We ran PBE0-D3(BJ)//ωB97X-D3(BJ) on the reactant complex of the gas-phase reaction Al(CH3)3 + SiH(OSiH3)3 → Al(Si(OSiH3)3)(CH3)2 + CH4 (singlet; second reactant: a molecular model of a hydride; surface modeled: silica) (remark: not checked against measurements) and found that its enthalpy at 298 K relative to the separated reactants is -58.4 kJ/mol.